Task: estimate the DFT-LDA result for In$_2$PAs in P-4m2, #115 (P = 4 GPa).
Answer: lowest optical phonon frequency at Γ (imaginary shown as negative) 48.05 cm^-1

Q: What does GGA-PBEsol give for LaTeCl in P4/nmm, #129?
A: The lowest optical phonon frequency at Γ (imaginary shown as negative) is 60.95 cm^-1.

Task: estimate the GGA-PBE result for γ''-FeN (biaxial ε$_∥$ = +1%, (001) plane).
Answer: lowest optical phonon frequency at Γ (imaginary shown as negative) 623.5 cm^-1

Task: estimate the PET-OMat-S (machine-learned potential) result for SbGaAsN in I2$_1$2$_1$2$_1$, #24.
Answer: lowest optical phonon frequency at Γ (imaginary shown as negative) -76.55 cm^-1